At the HSE06 level, F_{O} (5-fold site) in lithium strontium tantalum oxide (Li₂SrTa₂O₇) (No. 139) (1 in every 14 substituted) (remark: doubtful) shows a total magnetization of the cell of 0.000 μB and a largest on-site spin moment of 0.000 μB.
According to r²SCAN, the (110) surface of BaCuAs (I41md) (4.7 Å film) has an electron affinity χ of 2.44 eV.
According to HSE06, the MnP-type palladium monosilicide (110) surface (No. 62) (7.3 Å slab) (remark: doubtful: it includes the strain energy of another functional's geometry) has an E_surf of 1.38 J/m².
According to PET-OMAD-S (machine-learned potential), V5Mo7 (C2/m) has a formation enthalpy of -0.11 eV per atom.
At the PET-OMAD-S+D3(BJ) (machine-learned potential) level, a 2D form of VPO₅ (vanadium oxyphosphate) (No. 129) (layer count 2) shows a cleavage energy of 0.48 J/m².
At the N12 level, the (110) surface of V₂CrCo intermetallic (No. 123) (8.1 Å slab) shows an average DOS within approximately ±0.2 eV of the Fermi level of 1.225 states/eV per atom, an electron spin polarization in an energy window around EF of 11.07 % and a largest on-site spin moment of 0.644 μB.
According to PET-OMat-S (machine-learned potential), titanium manganese phosphide (Ti₆MnP₂) (No. 189) has a formation enthalpy of -0.76 eV per atom.
According to SevenNet-0 (machine-learned potential), Cu_{Au} in Nb₂Ru₂Au intermetallic (No. 127) (1 in every 6 substituted) has a substitution energy E_sub of 0.77 eV.
According to r²SCAN, neutral Ru_{Th} in thorium ruthenium silicide (ThRuSi₃) (No. 107) (25-atom supercell, referenced to the pure elements) has an E_form of 4.16 eV.
At the rev-vdW-DF2 level, the (001) surface of Cr₂Al₃ intermetallic (No. 213) (11.3 Å slab) (remark: doubtful) shows an average DOS within approximately ±0.2 eV of the Fermi level of 0.792 states/eV per atom and a largest on-site spin moment of 1.889 μB.
At the LDA level, the SrBeAsH (11-20) surface (No. 156) (4.0 Å slab) shows an electron affinity χ of 2.84 eV.
At the r2SCAN+D3(BJ) level, Ga₂TeSe₄ (No. 12) shows a direction-averaged hole mass mh (harmonic mean) of 0.512 mₑ, a GH of 15.05 GPa, a polycrystalline Young's modulus (Hill) of 36.69 GPa and a Poisson's ratio (Voigt–Reuss–Hill average) of 0.219.
At the OFR2 level, the (110) surface of AuAgIn intermetallic (No. 107) (4.5 Å slab) shows an E_vac − EF of 4.15 eV.
At the HSE06 level, Be_{B} in SrYBS₄ (No. 11) (1 in every 4 substituted) shows a substitution energy E_sub of 0.07 eV.
According to v2-sregTM, As_{Se} (site 3 of 4) in tantalum rhenium selenide (Ta₃ReSe₈) (No. 44) (6.25% As doping) (remark: doubtful: the cells may differ in a second way, such as a distortion that only some of them made, so their differences needn't come from the stated change) has an average DOS within approximately ±0.4 eV of the Fermi level of 0.378 states/eV per atom.
At the MS-PBEl level, the (110) surface of Ta₃Ru₄Al intermetallic (No. 123) (10.8 Å slab) (remark: doubtful: it includes the strain energy of another functional's geometry) shows an E_surf of 2.48 J/m².
According to B3LYP, Sb_{Cd} (site 2 of 2) in cadmium mercury zinc selenide (Cd₂HgZn₃Se₆) (No. 156) (12.5% Sb doping) (remark: doubtful) has a total magnetization of the cell of 0.500 μB and a largest on-site spin moment of 0.212 μB.
According to mTASK, Sr₂CuO₃ (distrontium cuprate) (No. 71) has an average DOS within approximately ±0.4 eV of the Fermi level of 0.112 states/eV per atom.
According to PBEsol, neutral Al_{Y} in Y₃IrPd₂Al₃ intermetallic (No. 157) (27-site supercell) has an average DOS within approximately ±0.4 eV of the Fermi level of 0.658 states/eV per atom.
According to r²SCAN, a thin (010)-oriented layer of manganese silver aluminum sulfide (Mn₂Ag₂AlS₆) (thickness t ≈ 10 Å (ordered-cell indices), Te substitution at the outermost S sites) has an average DOS within approximately ±0.2 eV of the Fermi level of 0.122 states/eV per atom, an electron spin polarization in an energy window around EF of 93.07 % and a largest on-site spin moment of 3.155 μB.
At the r²SCAN level, a neutral Mg vacancy in Mg2RhSi (P63/mmc) (32-atom cell) shows an average outward relaxation of the first-neighbor shell around the defect of -0.166 Å and a largest displacement of a host atom of 0.541 Å.
At the r²SCAN level, neutral V_{Ga} in GaAl₃P₃Sb (No. 156) (32-site supercell) (remark: doubtful: the moment doesn't fit the electron count, so bands are partly filled on this k-mesh) shows a theoretical largest gap near EF of 0.639 eV and a theoretical HOMO-LUMO gap of 0.000 eV.
At the r²SCAN level, Sr₂Pt₈Sb₅P₇ (No. 1) shows a mixing enthalpy with respect to C2/c SrPt₄Sb₆ and C2/c SrPt₄P₆ of 74.30 meV per atom.
At the HSE06 level, Hf_{Zr} (8-fold site) in zirconium copper antimonide (Zr₅CuSb₃) (No. 193) (1 in every 20 substituted) shows an average DOS within approximately ±0.4 eV of the Fermi level of 0.452 states/eV per atom.